SiGe (F-43m) with Be on 1.56% of the Ge sites (3.7×10²⁰ cm⁻³), ordered alloy, periodic array of neutral dopants, at the undoped r2SCAN lattice / DFT (r2SCAN) (remark: not checked against measurements) / spin-orbit correction to the Fermi level's depth below the valence band maximum of the undoped host with rigid bands at the same hole density 0.055 eV
InAlP$_{2}$:Te (space group P-4m2) with Te substituting 6.25% of P, [Te_P] = 1.4×10²¹ cm⁻³, chemically ordered alloy, periodic neutral impurities, r2SCAN lattice of the undoped host / DFT (r2SCAN) (remark: not checked against measurements) / spin-orbit-induced change in the band-filling energy E$_{F}$ − E$_{c}$ of the undoped host at equivalent rigid-band electron doping 0.023 eV